compound; system; theory; remark; Hf 4f7/2 relative binding energy (substrate line set to zero) [eV]; initial-state contribution to the Hf 4f7/2 core-level shift relative to the substrate peak [eV]; final-state term of ΔE_B(Hf 4f7/2) relative to the substrate peak [eV]
bare monoclinic-phase HfO2 (001) substrate; "surface Hf atom (bonded to 6 O; 1.1 Å below the surface's top heavy atom; one of 4 alike)"; r2SCAN ΔSCF on r2SCAN+rVV10 geometries; "its lab check passed, but had no case like this; the surface is metastable, as it has a lower form; less sure for a transition metal in a compound"; -0.14; -0.33; 0.19